formula	space group	case	theory	remark	theoretical band gap [eV]	measured
rhombohedral YGaCO	R-3m, #166	fixed ScGaCO cell	DD-RSH-CAM	-	1.50	-
trigonal BaMnWO6	P312, #149	+2% strain along [11-20], no Poisson relaxation	GW (G0W0@r2SCAN)	-	3.57	-
Ge3Si	P-6m2	-	optB86b-vdW	-	0.19	-
monoclinic Ba3Hf2TiP6	C2/m, #12	-	HSE06 hybrid DFT	-	0.00	-
rhombohedral Na2ScO6Cl	R-3, #148	-	HSE06 hybrid DFT	-	3.11	-
tetragonal scheelite BiVO4	-	-	AM05	-	2.01	-
rhombohedral Bi	R-3m, #166	-0.8% (11-20) biaxial strain	r2SCAN+D4	-	0.00	unstrained Bi (R-3m): smallest direct gap 0.01 eV (0 K, L-point gap of a semimetal, indirect band overlap)
orthorhombic MgScMoO4	Imma, #74	-	HSE06 hybrid DFT	-	0.00	-
rhombohedral ordered InP0.25Sb0.75	R3m, #160	-4.5% biaxial strain parallel to (0001), zero out-of-plane strain	DFT (PBEsol)	-	0.00	-
cubic ZrNH	F-43m, #216	-	HLE17	-	2.23	-
MgS	P42/mnm	-	HSE06 hybrid DFT	-	4.53	-
TiAuIn	F-43m	-	GW (G0W0@HSE06)	-	0.63	-
hexagonal RbY2TlS4	P-6m2, #187	-	SCAN+rVV10	-	2.36	-
zinc-blende GaSb	F-43m	+2.25% shear strain between [110] and [001]	revTPSS	doubtful: the gap is so narrow that the bands may be crossed or inverted	0.11	unstrained GaSb (F-43m): band gap 0.68 eV (300 K)
monoclinic Sn5GeSi4C2	Cm, #8	+2% biaxial strain parallel to (001), zero out-of-plane strain	HSEsol	-	0.00	-
rhombohedral La2CaSnO6	R-3, #148	fixed La2PbSnO6 cell	HSE06 hybrid DFT	-	5.05	-
Ti2FeIr2PtAl2	P-4m2	-	r2SCAN meta-GGA	-	0.00	-
Cs3F2Br	P-3m1	-3% biaxial strain in the (10-10) plane	r2SCAN meta-GGA	-	4.94	-
cubic PbTe2	Pa-3, #205	-	sX-LDA	-	0.27	-
tetragonal CuMnAs	P4/nmm, #129	-2% (001) biaxial strain	HSE06 hybrid DFT	not the ground state; doubtful: it relaxed to a cell whose proportions differ from the given one's by over 8%	0.00	-
cubic ordered Cd0.25Hg0.75Se	Pm-3m, #221	-	HSE06 hybrid DFT	-	0.00	-
cubic LiTaPtZn	F-43m, #216	-	GW (G0W0@r2SCAN)	-	1.36	-
orthorhombic ordered Ta0.5Nb0.5W2	Cmm2, #35	-	DFT (PBEsol)	-	0.00	-
trigonal Sc2GaN3	P-3m1, #164	+0.5% (0001) biaxial strain	HSE06 hybrid DFT	-	1.86	-